Sr2PtO4 in Cmmm by r²SCAN -> lowest optical phonon at the zone centre (negative if imaginary) 87.56 cm⁻¹, mean electronic relative permittivity 4.047, long-wavelength refractive index (mean over directions) 2.012